Simulation summary

CoPt2Sn [P4/mmm], on the lattice of RhPt2Sn by PET-OMat-S (machine-learned potential) => lowest optical-branch frequency at the BZ center (negative for an imaginary mode) 42.93 cm^-1
La₃AgO₆ [P2/m] by PBEsol => lowest optical-branch frequency at the BZ center (negative for an imaginary mode) 55.97 cm^-1